DFT results

BLYP run on Ga3AlN2Sb2 (space group P1), neutral Sb vacancy (next to 2 Al, 2 Ga and 4 Sb), 32-atom cell, from the pure elements (remark: doubtful: it includes the strain energy of another functional's geometry) finished: defect formation energy = -0.28 eV